DFT results

crystal  symmetry  method  remark  result
K₂InTiCl₆  P1̄  r2SCAN+U+rVV10  -  total magnetic moment per atom 0.10 μ_B/atom
KBiMgS3  P21/m  r2SCAN  -  r²SCAN energy gap without spin-orbit interaction 2.38 eV
Ta₂NbWB₄  Amm2  r2SCAN  -  unscreened free-electron (Drude) plasma energy 5.44 eV; minimum unscreened plasma energy over polarizations 4.76 eV; plasmonic quality factor −ε1/ε2 at 633 nm 0.06; solar absorptance at zero transmittance 41 %; luminous transmittance T_lum for a 10 nm thin film 23 %; mean imaginary dielectric constant ε₂ due to interband transitions at wavelengths of 800 to 2500 nm 31
La2Ir3GaAl4  P-4m2  r2SCAN  -  ⟨q_Bader⟩(La) 1.57 e; ⟨q_Bader⟩(Ir) -3.05 e; ⟨q_Bader⟩(Ga) -0.89 e; ⟨q_Bader⟩(Al) 1.72 e
Y₃Mg₃Au₂Ga  P6̄2m  r2SCAN  -  worst-axis ρ0λ 28.4 ×10⁻¹⁶ Ω m²
Na4MnSn3S8  R-3m  r2SCAN  -  electric field gradient Vzz at Mn 0.51 ×10²¹ V/m²; EFG asymmetry (Mn) 0.00; Mn quadrupolar coupling constant CQ (absolute value) 4.05 MHz; highest Mn NQR frequency 1.22 MHz; electric field gradient Vzz at Sn 4.17 ×10²¹ V/m²; EFG asymmetry (Sn) 0.21
Ra₂ScPuO₆  Fm3̄m  r2SCAN  -  total magnetic moment per atom 0.00 μ_B/atom
Zr₄CoRu₃  P4/mmm  r2SCAN  -  average atomic basin volume of zirconium from Bader analysis 13.4 Å3; average atomic basin volume of cobalt from Bader analysis 18.4 Å3; average atomic basin volume of ruthenium from Bader analysis 21.7 Å3
Pd₃₁Si₁₂  P321  r2SCAN  -  minimum Pd–Si interatomic distance 2.38 angstrom
CaYCo₄P₄  P4/mmm  r2SCAN  -  real relative permittivity (n² − k²) at 633 nm 3.7; absorptive part ε2 of the complex permittivity for 633 nm light 15
Sr2AgO2F2  I4/mmm  r2SCAN  -  rigidity modulus 44.5 GPa; Young's modulus 115 GPa; Poisson ratio (ν) 0.29; crystal density 5.41 g/cm3; incompressibility K 86.0 GPa; A^U 1.0
LaNiRhIn  Pmma  r2SCAN  -  La 5d PDOS per atom integrated over occupied states 2.2; occupied La 5d band center relative to the Fermi level -2.54 eV; La 4f PDOS per atom integrated over occupied states 0.2; occupied La 4f band center relative to the Fermi level -1.70 eV; Ni 3d PDOS per atom integrated over occupied states 8.8; occupied Ni 3d band center relative to the Fermi level -1.73 eV
Mg5Rh6Bi  Cmmm  r2SCAN  -  V/N 15.3 Å³ per atom
TmMo₂O₇F  P2/c  r2SCAN shifted to the HSE06 gap  -  refractive index in the long-wavelength limit 2.04; electronic contribution to the dielectric constant 4.18; refractive index at a wavelength of 589 nm 2.10; Δn (long-wavelength limit) 0.023; birefringence Δn at 589 nm 0.031; V-number 24
Y₆Ni₂S  P2₁/c  r2SCAN  -  V/N 25.4 Å³ per atom
AcPdI  R-3m  r2SCAN+rVV10  -  ⟨q_Bader⟩(Pd) -1.10 e; ⟨q_Bader⟩(Ac) 1.82 e; ⟨q_Bader⟩(I) -0.72 e
PdPtSbO₆  C2/c  r2SCAN  -  total magnetic moment per atom 0.00 μ_B/atom
NaTlIn2Cl4  P2/m  r2SCAN+rVV10  -  electron effective mass m* 0.52 m0
NaPuI₄  C2/m  r2SCAN+rVV10  -  minimum Pu–I interatomic distance 3.05 angstrom; minimum Na–I interatomic distance 3.17 angstrom
NiRh₄Zn₂Ge  P4/mmm  r2SCAN  -  colour parameter L* 80; CIELAB a* (+ red, − green) 0.00; CIELAB b* 2; C*ab 2
Ni₂Rh₉Ir  P4/mmm  r2SCAN  -  Fermi-level density of states g(EF) in the presence of SOC 1.02 per eV per atom; cohesive energy Ec including the spin-orbit interaction 5.22 eV/atom
Ag₂AuAsTe₄  P2/m  r2SCAN+rVV10  -  V/N 25.2 Å³ per atom
Cs₂RbPu₃F₁₂  R3̄m  r2SCAN+U  -  total magnetic moment per atom 0.83 μ_B/atom
Mg₂PtIrO₈  Cmmm  r2SCAN  -  bulk modulus K 158 GPa
C₁₃H₁₄FNO₇S  P2₁  r2SCAN+rVV10  -  minimum O–S interatomic distance 1.46 angstrom
LaCrO3  Imma  r2SCAN+U  -  separation of the two highest valence bands in the VBM spin channel 0.00 eV
La₉ScSn₂  P4/mmm  r2SCAN  -  C11 52.9 GPa; C12 25.7 GPa; C13 25.2 GPa; C33 57.8 GPa; C44 25.9 GPa; C66 29.0 GPa
AgCdScCl₆  P3̄1c  r2SCAN+rVV10  -  occupied Cl 3p band center relative to the valence band maximum -2.50 eV
Ba5Ag3  I4/mcm  r2SCAN  -  average atomic basin volume of barium from Bader analysis 38.4 Å3; average atomic basin volume of silver from Bader analysis 46.0 Å3
BaFe₂C₂  I4/mmm  r2SCAN  -  average atomic basin volume of barium from Bader analysis 24.2 Å3; average atomic basin volume of iron from Bader analysis 9.9 Å3; average atomic basin volume of carbon from Bader analysis 13.3 Å3
ordered Sc₃CSe₀.₅S₁.₅  C2/m  r2SCAN  metallic, and in good metals electrons carry most of the heat  B/G 1.39; P-wave velocity VP 7.48 km s⁻¹; S-wave velocity VS 4.53 km s⁻¹; average speed of sound 5.01 km s⁻¹; T_Debye 585 K; κL,min 1.4 W m⁻¹ K⁻¹
LiAgIn₂S₄  I4̄  r2SCAN  -  rigidity modulus 16.3 GPa; Young's modulus 44.0 GPa; Poisson ratio (ν) 0.35; crystal density 4.13 g/cm3; incompressibility K 47.7 GPa; A^U 1.2